Computed values

[HSE06] tetragonal ZnK₂MgH₅F in I4mm, No. 107: calculated energy band gap = 1.96 eV
[LDA] tetragonal GeSi₃ in P4̄m2, No. 115: calculated energy band gap = 0.23 eV
[r2SCAN] Pd2Al in Cmc21: min. optical phonon freq. at Γ (imag. as negative) = 23.60 1/cm
[PBEsol] tetragonal GaPt₂TiSr in I4̄m2, No. 119, under biaxial strain of -1.5% in the (001) plane, other dimensions fixed: min. optical phonon freq. at Γ (imag. as negative) = 97.64 1/cm
[LDA (VWN)] tetragonal AlGa₂BN₄ in P4̄2m, No. 111, -0.75% (001) biaxial strain: calculated direct band gap = 2.996 eV
[optB88-vdW] cubic Ni₅Ta in F4̄3m, No. 216, under uniaxial strain of -1.2% in the [111] direction: calculated energy band gap = 0.00 eV
[r2SCAN] cubic perovskite TlMgF₃, pressure: 2 GPa: min. optical phonon freq. at Γ (imag. as negative) = 106.4 1/cm, mean clamped-ion dielectric constant = 3.098, n∞ (orientational average) = 1.760, ne − no = 0.000
[PBEsol] trigonal Al₂Pd₂MgCa in P3̄m1, No. 164 (remark: without LO-TO splitting): ω_max(Γ) = 326 1/cm
[r2SCAN] rhombohedral NbSi₃C₄ in R3m, No. 160 (remark: without LO-TO splitting): ω_max(Γ) = 843 1/cm
[PBEsol] trigonal Sr₂H₃Br in P3̄m1, No. 164, with the lattice vectors of Ba₂H₃Br: static relative permittivity = 24.5
[HSE06] alpha-Pt₂Si, under uniaxial strain of -2% in the [001] direction: min. optical phonon freq. at Γ (imag. as negative) = 152.7 1/cm
[LDA] AlB2-type ZrB2 in P6/mmm, +1% biaxial strain in the (10-10) plane: N(E) within ~0.2 eV of EF = 0.101 states/eV per atom, strain energy = 3.980 meV atom⁻¹, mean biaxial stress (tension positive) = 6.319 GPa